Simulation summary

Within r2SCAN+SOC, a neutral Sr interstitial in Sr2Au (space group Pnnm) (24-atom cell) is found to have a DOS near EF (about ±0.4 eV) of 0.735 states/eV per atom. Within rVV10, a neutral Te monovacancy (site 2 of 3) in HfPt3Se5Te3 (space group P3m1) (cell size N_atoms = 36) is found to have a DOS near EF (about ±0.4 eV) of 0.421 states/eV per atom. A neutral Fe monovacancy in BaFeRhAs2 (barium iron rhodium arsenide) (space group I-4m2) (cell size N_atoms = 25) was studied in r2SCAN, where its DOS near EF (about ±0.4 eV) equals 0.548 states/eV per atom. the La-Ag-Au-Ga compound La2AgAuGa4 (space group Amm2) was studied in r2SCAN+SOC, where its DOS near EF (about ±0.4 eV) equals 0.358 states/eV per atom. Within PBEsol+SOC, a Fe atom occupying a Pt lattice site (site 1 of 3) in monoclinic Pt3Si (Fe doping level: 16.7%) is found to have a DOS near EF (about ±0.4 eV) of 0.587 states/eV per atom, a net spin magnetisation per cell of 2.132 μ_B, a largest atomic spin magnetic moment of 2.061 μ_B and a largest single-atom μ_orb (magnitude) of 0.018 μ_B. Zn substituting for Au (12-fold site) in Au7Cu2 (space group P-62m) (1 in 21) was studied in HSE06 (remark: doubtful), where its DOS near EF (about ±0.4 eV) equals 0.238 states/eV per atom. the Fe-Pt-Ni compound Fe3PtNi4 (space group I4/mmm) was studied in PBEsol, where its DOS near EF (about ±0.4 eV) equals 0.846 states/eV per atom, its spin polarization near EF equals -54.30 % and its largest atomic spin magnetic moment equals 2.828 μ_B. Sb substituting for Al in γ′-Ni3Al (space group Pm-3m) (1 in 8) was studied in PBEsol, where its DOS near EF (about ±0.4 eV) equals 0.947 states/eV per atom and its largest atomic spin magnetic moment equals 0.215 μ_B. A Ti atom occupying a Co lattice site in Mn-Co-Ga compound Mn2CoGa (space group F-43m) (Ti doping level: 12.5%) was studied in r2SCAN (remark: doubtful), where its DOS near EF (about ±0.4 eV) equals 0.563 states/eV per atom, its spin polarization near EF equals -16.96 %, its net spin magnetisation per cell equals 60.18 μ_B and its largest atomic spin magnetic moment equals 3.648 μ_B. Within v2-sregTM, FeCo3Si4 (space group R3) is found to have a DOS near EF (about ±0.4 eV) of 0.486 states/eV per atom, a spin polarization near EF of -36.74 % and a largest atomic spin magnetic moment of 0.541 μ_B. Within PBEsol, neutral Mo on the vanadium site in V-Mo-Al compound V6MoAl (space group Pm-3) (cell size N_atoms = 32) is found to have a DOS near EF (about ±0.4 eV) of 1.013 states/eV per atom. Within PBEsol, Al substituting for Pt in Ca2PtSi (space group R3m) (1 in 7) is found to have a DOS near EF (about ±0.4 eV) of 0.665 states/eV per atom.